## PbGeSi2O8 [#71]
B3LYP results
computed E_g^dir: 3.400 eV

## Ga3In2P4Sb [#44]
mBEEF results
computed E_g^dir: 0.467 eV

## AuC2N3 [#63]
HSE06+D3 results
computed E_g^dir: 3.796 eV

## Zr2Sn2PtS10 [#164], under 1 GPa
RS-DDH results
computed E_g^dir: 1.855 eV

## KZrPO5 [C2/c], on the lattice of AgZrPO5
DFT (LDA) results
computed E_g^dir: 3.866 eV

## AgHg2BTe4 [I-4]
r2SCANh results
computed E_g^dir: 0.504 eV

## BaSn3O4 [#190]
r2SCAN+D3(BJ)-ATM results
computed E_g^dir: 2.155 eV

## zirconium(IV) nitride (Zr3N4) [#166]
LDA+U results
computed E_g^dir: 1.107 eV
experiment: Zr3N4 (cubic Th3P4 type, I-43d): band gap = 1.6 eV (direct; spectroscopy combined with theory, soft X-ray spectroscopy)

## B5N3PAs [#44], under 2 GPa
DFT-HSE06 results
computed E_g^dir: 1.279 eV

## Al3N2P [#157], in the unit cell of Ga3N2P
DFT-HSE06 results
computed E_g^dir: 2.203 eV

## MgPb3SnS5 [#160], uniaxial [0001] strain of -3.6%
DFT-HSE06 results
computed E_g^dir: 0.607 eV
strain energy: 6.589 meV atom⁻¹
σ (uniaxial, tension positive): -2.321 GPa

## CsInBr3 [#44], -4.5% equibiaxial strain in (001)
DFT-r2SCAN results
computed E_g^dir: 3.047 eV

## SrCdO2 [#152], in the unit cell of SrZnO2
DFT-PBEsol results
computed E_g^dir: 1.899 eV

## ScAl4As5 [#82], in the unit cell of GaAl4As5
DFT-HSE06 results
computed E_g^dir: 2.477 eV

## zinc oxide (ZnO) [#160]
r2SCANh results
computed E_g^dir: 2.113 eV
experiment: ZnO (P63mc): band gap = 3.2 eV (bulk)

## zincblende gallium nitride, under 12 GPa
DFT-PBEsol results
computed E_g^dir: 2.088 eV
experiment: GaN (zincblende, F-43m) at ambient pressure: band gap = 3.23 eV (direct, modulated photoreflectance)

## CdHg3Zn2S6 [#156]
DFT-HSE06 results
computed E_g^dir: 1.209 eV

## K4SeSO6 [#156], -2% equibiaxial strain in (0001)
DFT-HSE06 results
computed E_g^dir: 5.889 eV

## SeTe2 [#1], +1% equibiaxial strain in (001)
TM results
computed E_g^dir: 0.850 eV

## HfSn2S6 [R-3], at 2 GPa
HSE06+D3(BJ) results
computed E_g^dir: 1.762 eV

## Ga3B4P7 [#160]
DSH results
computed E_g^dir: 1.782 eV

## CaGeAs2 [I-42d]
DFT-HSE06 results
computed E_g^dir: 1.487 eV
hole conductivity effective mass (directional harmonic mean): 0.261 m_0

## Ba3In2O6 [I4/mmm], -2% biaxial strain in the (110) plane
M08-SO results
computed E_g^dir: 5.026 eV

## Mg2CdZnSe4 [#111], in the unit cell of Mg2CdZnS4
MGGAC results
computed E_g^dir: 3.602 eV

## In4AlN5 [#44], uniaxial [010] strain of +1.2%
DFT-HSE06 results
computed E_g^dir: 1.071 eV
strain energy: 1.201 meV atom⁻¹
σ (uniaxial, tension positive): 2.232 GPa

## sodium metaborate (NaBO2) [#9]
evGW0@r2SCAN results
computed E_g^dir: 7.738 eV

## CuPN2 [I-42d]
HSE12s results
computed E_g^dir: 4.031 eV

## BaSnSSe [#25]
AM05 results
computed E_g^dir: 0.564 eV

## stannite Ag2CdGeSe4 [I-42m]
DFT-HSE06 results
computed E_g^dir: 0.864 eV

## Ti4Pt3NiGe4 [#160]
DFT-HSE06 results
computed E_g^dir: 1.687 eV

## Sr4AsBiO [#107], in the unit cell of Sr4SbBiO
HSEsol results
computed E_g^dir: 1.506 eV

## AgHS [#39], under biaxial strain of +1.5% in the (100) plane, other dimensions fixed
evGW0@PBEsol results
computed E_g^dir: 3.918 eV